monoclinic TiSeF8 [P2_1/c] (without spin polarization) was studied in r²SCAN+rVV10, where its formation energy from the elements equals -2.75 eV atom⁻¹.
tetragonal Ca3O2 [P4/nmm] was studied in r²SCAN, where its formation energy from the elements equals -2.54 eV atom⁻¹.
Sn16Ge [Fd-3m] (no spin) was studied in r²SCAN, where its formation energy from the elements equals 0.04 eV atom⁻¹.
orthorhombic iron(III) oxide (Fe2O3) [Imma] was studied in r²SCAN+U, where its formation energy from the elements equals -1.67 eV atom⁻¹. When Fe2O3 (R-3c) is measured, the formation enthalpy is -824.2 kJ/mol, or -1.708 eV/atom.
orthorhombic sodium antimonate (NaSbO3) [Cmcm] was studied in r²SCAN, where its formation energy from the elements equals -1.74 eV atom⁻¹.
Within r²SCAN+rVV10, orthorhombic AgZnBSe3 [I2_12_12_1] is found to have a formation energy from the elements of -0.35 eV atom⁻¹.
Zr5O3 [C2] was studied in r²SCAN, where its formation energy from the elements equals -2.19 eV atom⁻¹.
Within r²SCAN, orthorhombic TaWCo4B2 [Amm2] is found to have a formation energy from the elements of -0.30 eV atom⁻¹.